Computed values

Task: estimate the SevenNet-l3i5 (machine-learned potential) result for AsIn4P2Sb (space group Pmm2).
Answer: mean atomic volume 30 Å³/atom

Task: estimate the PBE+D3(BJ) result for VSn3S4Se4 (space group P-3m1) (-3% uniaxial strain along [1-100]).
Answer: mean atomic volume 22 Å³/atom

Task: estimate the r2SCAN meta-GGA result for CGe3 (space group P-6m2).
Answer: lowest optical phonon frequency at Γ (imaginary shown as negative) 57.25 cm-1

Task: estimate the DFT (PBE) result for Ag6I2STe (space group C2).
Answer: E_f -0.1 eV atom⁻¹